DFT results

Formula & Symmetry & Case & Functional & Remark & Result \\
\hline
Sn2Ge2SeS7 & - & ultrathin sheet & PBEsol & - & mean distance to the nearest neighbour 2.458 Å; height between the outermost atoms 3.015 Å; lattice constant a 7.079 Å; lattice constant b 12.29 Å; mean distance from Se to its 3 nearest neighbours 2.589 Å; mean distance from S to its 3 nearest neighbours 2.495 Å \\
BP (boron phosphide) & Imm2 & neutral B on the P site, under -1.2% of biaxial strain in the (110) plane, 32-atom cell, P-rich & PET-OMat-S (machine-learned potential) & - & formation energy 3.68 eV \\
ordered Zr0.5Ti0.5Si2 & F222 & neutral missing Zr atom, 36-atom cell, from the pure elements & r2SCAN & doubtful: it includes the strain energy of another functional's geometry & formation energy 4.16 eV \\
Pd4Au3Ag2In3 & Imm2 & - & PBE & - & formation energy -0.30 eV/atom \\